We ran r2SCAN+rVV10 + transition-state theory with a kT/h prefactor on a regular Si-O bond near the interface of Si4O5N2 on Si(001) (1.4 Å into the amorphous Si4O5N2 from interface 1, total charge 0, reaction: among the atoms of Si-O + H2, a step that breaks H-H and forms Si-H and O-H) (remark: one path at one site in one model; a more direct path may be much lower; the products have a lower arrangement; not checked against measurements) and found that its base-10 logarithm of the reverse rate constant (s⁻¹) including zero-point energy at 125 °C is 0.1 and its base-10 logarithm of the reverse rate constant (s⁻¹) including zero-point energy at 400 °C is 5.5.
We ran r2SCAN ΔSCF on HSE06 geometries on an N atom (bonded to 3 Ga at 1.83 to 1.85 Å; 2.2 Å from the defect's centre; 1.3 Å into the GaN from the interface at the Ga face (0001) of GaN) at a Ga vacancy (charge -3; 3.4 Å into the GaN from the interface at the Ga face (0001) of GaN) in a stack of Al2O3 on (0001) GaN (remark: atoms' shifts narrowly missed their lab check; one small model of the interface; the glass has partly ordered; includes a wider rearrangement of the stack) and found that its N 1s core-level shift relative to the mean binding energy inside defect-free GaN is -2.21 eV.